Computed values

With PBEsol+DMFT, we obtain for RbCrSe2(11-20) (space group R-3m) (film thickness 5.7 Å) a largest long-lived d-shell local moment in the paramagnetic state of 3.379 μ_B and an instantaneous d-shell moment (maximum over sites) of 3.603 μ_B. Calculations on a substitutional Cs impurity at the Ba site in cubic BaMoO3 (substituted fraction x = 1/8) with PBEsol+DMFT yield a largest long-lived d-shell local moment in the paramagnetic state of 0.429 μ_B and an instantaneous d-shell moment (maximum over sites) of 1.763 μ_B. With PBEsol+DMFT, we obtain for a neutral Co antisite on the Zn site in Y2CoZn (space group Fm-3m) (calculated in a cell of 32 atoms) a largest long-lived d-shell local moment in the paramagnetic state of 0.578 μ_B and an instantaneous d-shell moment (maximum over sites) of 1.541 μ_B. Calculations on Pb substituting for Ga in Ti3Ga2O (space group P4132) (1 in 8) with PBEsol+DMFT yield a largest long-lived d-shell local moment in the paramagnetic state of 0.122 μ_B and an instantaneous d-shell moment (maximum over sites) of 1.598 μ_B. With PBEsol+DMFT, we obtain for a substitutional Pd impurity at the In site in CdIn2O4 (space group I4_1/amd) (substituted fraction x = 1/8) a largest long-lived d-shell local moment in the paramagnetic state of 0.756 μ_B and an instantaneous d-shell moment (maximum over sites) of 1.188 μ_B. With PBEsol+DMFT, we obtain for Rh substituting for Ni in LaNiO2 (space group P4/mmm) (1 in 8) a largest long-lived d-shell local moment in the paramagnetic state of 0.886 μ_B and an instantaneous d-shell moment (maximum over sites) of 1.099 μ_B. Calculations on a neutral Cr vacancy in CrNi3Te4 (space group P-43m) (32-atom cell) with PBEsol+DMFT yield a largest long-lived d-shell local moment in the paramagnetic state of 0.742 μ_B and an instantaneous d-shell moment (maximum over sites) of 2.301 μ_B. With PBEsol+DMFT, we obtain for a neutral Y antisite on the Zn site in Y2FeZnC (space group P4/mmm) (calculated in a cell of 30 atoms) a largest long-lived d-shell local moment in the paramagnetic state of 0.415 μ_B and an instantaneous d-shell moment (maximum over sites) of 1.869 μ_B.